DFT results

At the mBEEF level, SrMg2Ir4Si4 (space group I-42m) shows a mean density of states in a window of roughly ±0.4 eV centred on E_F of 0.378 states/eV per atom.

At the PBEsol level, Si substituting for Ga (site 3 of 7) in Ga7P2As4Sb (space group R3m) (1 in 21) (remark: doubtful: it relaxed to a cell whose proportions differ from the given one's by over 8%) shows a calculated maximum gap around the Fermi energy of 0.312 eV and a calculated HOMO-LUMO energy gap ΔE_HL of 0.000 eV.